DFT results

Compound, Symmetry, Case, Functional, Remark, Result
MgO (magnesia), Fm3̄m, "Mg recoil, single 56.3 eV recoil event, 6 O nearest neighbours, 184-atom supercell at 0 K, initial velocity ~3° from [211] and 37° from the vector to one of those neighbours, aimed to miss the O atom 3.5 Å ahead by 1.1 Å", DFT (r2SCAN), not checked against measurements, stored defect energy after relaxation 10.05 eV
SiO₂ (silicon dioxide), -, "O recoil, α-quartz structure, PKA coordinated by 2 Si, 180-atom supercell, T = 0 K, recoil direction ~3° from [112̄0] and 22° from the direction to a bonded neighbor, impact parameter 0.3 Å to the O atom 4.9 Å ahead, single trajectory at a PKA energy of 39.1 eV", RPBE on r2SCAN geometries, not checked against measurements, stored defect energy after relaxation 5.98 eV
AlN (aluminum nitride), P6₃mc, "N recoil, wurtzite-type, 192-atom supercell at 0 K, one trajectory, recoil atom 4-fold coordinated by Al, launched with 39.1 eV along [-0.37 1 -0.63 0.32], 20° from head-on with a bonding partner, Al atom 1.8 Å along the launch line and 0.7 Å off it", HSE06 on r2SCAN geometries, not checked against measurements, stored defect energy after relaxation 9.16 eV
SiC (silicon carbide), P6₃mc, "Si recoil, 4H polytype, PKA on one of the inequivalent sites, coordinated by 4 C, 192-atom supercell at 0 K, recoil direction about 3° from [101̄0] and 17° from the direction to a bonded neighbor, impact parameter 0.5 Å with the C atom 1.8 Å ahead", r2SCAN molecular dynamics, not checked against measurements, total formation energy of the relaxed defects left by a recoil of 24.8 eV 6.43 eV; total formation energy of the relaxed defects left by a recoil of 27.1 eV 11.78 eV; total formation energy of the relaxed defects left by a recoil of 29.7 eV 11.82 eV
Si₃N₄ (silicon nitride), -, "N recoil, β-Si₃N₄ structure, single trajectory of a PKA given 17.2 eV, initially on a threefold axis and coordinated by 3 Si, 182-atom supercell, T = 0 K, recoil direction [-0.01 0.26 -0.26 -1], 64° from the direction to a bonded neighbor, impact parameter 1.5 Å with the N atom 2.4 Å ahead", HSE06 on r2SCAN geometries, not checked against measurements, stored defect energy after relaxation 8.41 eV
Al₂O₃ (aluminium oxide), -, "Al recoil, structure: corundum, PKA coordination: 6 O, cell: 190 atoms, temperature: 0 K, recoil angle to a bond axis: ~3° (away from that neighbor), angle from head-on to a bonded neighbor: 14°, angle to c axis: 61°, impact parameter: 0.5 Å (O atom 1.9 Å ahead), recoil energy: 29.7 eV, one trajectory", DFT (r2SCAN), not checked against measurements, stored defect energy after relaxation 11.45 eV
GaAs (gallium(III) arsenide), F4̄3m, "As recoil, 24.8 eV transferred to an atom coordinated to 4 Ga, single event, 144 atoms per cell, 0 K, initial momentum along [-0.08 -1 -0.75], 33° off the direction to a bonded atom, As lying 4.0 Å downrange at a lateral offset of 0.6 Å", RPBE on r2SCAN geometries, not checked against measurements, stored defect energy after relaxation 7.05 eV
SiGe, F4̄3m, "Ge recoil, 24.8 eV transferred to an atom coordinated to 4 Si, single event, 144 atoms per cell, 0 K, initial momentum along [0.75 0.4 1], 54° off the direction to a bonded atom, Ge lying 3.7 Å downrange at a lateral offset of 1.3 Å", HSE06 on r2SCAN geometries, "not checked against measurements; may depend on the cell's size, as an interstitial ended nearer an image of its vacancy", stored defect energy after relaxation 6.90 eV